DFT results

LAK on r2SCAN geometries predicts that an O atom (bonded to 3 In and 1 Zn at 1.96 to 2.26 Å) in amorphous InGaZnO_x (In/Ga/Zn molar ratio 3/1/1) (no defects, quench #1) (remark: such values missed their lab check; a learned potential made the glass) has a quadrupole coupling C_Q of ¹⁷O of -2.16 MHz.

LAK ΔSCF on r2SCAN geometries predicts that the nearest metal to an H on metal at an O vacancy holding two H (charge +2) in amorphous InGaZnO_x (In/Ga/Zn molar ratio 1/3/6) (remark: not checked against measurements; a learned potential made the glass; without the cell's charged background, about 0.2 eV higher per unit of positive charge; some sites aren't minima in HSE06; some sites include a lasting rearrangement of the glass) has a core-level Ga 2p binding-energy shift (relative to its element's mean in the defect-free film, mean over 4 sites where that is Ga) of 0.41 eV, a core-level Ga 2p binding-energy shift (relative to its element's mean in the defect-free film, lowest of 4 sites where that is Ga) of 0.13 eV and a core-level Ga 2p binding-energy shift (relative to its element's mean in the defect-free film, highest of 4 sites where that is Ga) of 0.65 eV.

B2GP-PLYP-D3(BJ)//ωB97X-D3(BJ) gives the gas-phase dissociative ionization e⁻ + InH2(SMe) → InH2⁺ + SMe + 2 e⁻ (remark: not checked against measurements) a thermochemical threshold energy at 0 K of 9.77 eV.

ωB97M-V/SMD//B3LYP-D4 predicts that the sixth transition state in the aqueous cleavage of the Si-N bond of SiH(NH2)2-NHSiH3 (a cluster model of hydrogen-rich nitride or polysilazane) by acid hydrolysis with H3O⁺ (3 further explicit waters, etchant at 1 mol/L, associative path; at this point: Si-N breaks) has a Si-N Wiberg bond order (bond to the leaving group) of 0.13, an intrinsic atomic orbital charge on the central Si of 1.56 e and an intrinsic atomic orbital charge on the leaving N of -1.00 e.